{"compound": "ZrCoZn", "space_group": "Cmcm", "system": "+0.8% [001] uniaxial strain", "method": "DFT (r2SCAN)", "maximum distance from Zr to its first-shell neighbors [Å]": 3.337, "mean transverse strain ε_trans [%]": -0.249}
{"compound": "ZrTi3N2", "space_group": "Imma", "method": "DFT (r2SCAN)", "maximum distance from Zr to its first-shell neighbors [Å]": 2.237}
{"compound": "SrZrAs2O8", "space_group": "C2/m", "system": "P = 12 GPa", "method": "DFT (r2SCAN)", "maximum distance from Zr to its first-shell neighbors [Å]": 2.086, "change in cell volume [%]": -16.79}
{"compound": "HfZrPt2Ga4", "space_group": "Amm2", "system": "P = 4 GPa", "method": "DFT (r2SCAN)", "maximum distance from Zr to its first-shell neighbors [Å]": 3.532, "change in cell volume [%]": -2.387}
{"compound": "Ba2LaZrO6", "space_group": "C2/m", "system": "P = 12 GPa", "method": "DFT (r2SCAN)", "maximum distance from Zr to its first-shell neighbors [Å]": 2.060, "change in cell volume [%]": -8.765}
{"compound": "ZrTi2O6", "space_group": "Cm", "system": "P = 5 GPa", "method": "DFT (r2SCAN)", "maximum distance from Zr to its first-shell neighbors [Å]": 2.330, "change in cell volume [%]": -2.644}
{"compound": "Hf2ZrIr6Pt3", "space_group": "C2/m", "system": "(001) biaxial strain, ε = +1.5%", "method": "DFT (r2SCAN)", "maximum distance from Zr to its first-shell neighbors [Å]": 2.862, "ε_zz (z normal to the (001) plane) [%]": -0.788}
{"compound": "CuBiZrS4", "space_group": "Imma", "method": "DFT (r2SCAN)", "maximum distance from Zr to its first-shell neighbors [Å]": 2.614}
{"compound": "HfZrSnS6", "space_group": "Cm", "system": "(001) biaxial strain, ε = -1%", "method": "r2SCAN+D3(BJ)", "maximum distance from Zr to its first-shell neighbors [Å]": 2.638, "ε_zz (z normal to the (001) plane) [%]": 0.552}
{"compound": "beta-zirconium monosilicide", "system": "-1.2% [010] uniaxial strain", "method": "DFT (r2SCAN)", "maximum distance from Zr to its first-shell neighbors [Å]": 2.891, "mean transverse strain ε_trans [%]": 0.231}
{"compound": "monoclinic zirconium(IV) oxide", "space_group": "P21/c", "system": "-1.2% [010] uniaxial strain", "method": "DFT (r2SCAN)", "maximum distance from Zr to its first-shell neighbors [Å]": 2.270, "mean transverse strain ε_trans [%]": 0.592}
{"compound": "Rb2ZrClI3Br2", "space_group": "Cm", "system": "+2% [001] uniaxial strain", "method": "DFT (r2SCAN)", "maximum distance from Zr to its first-shell neighbors [Å]": 2.896, "mean transverse strain ε_trans [%]": -0.465}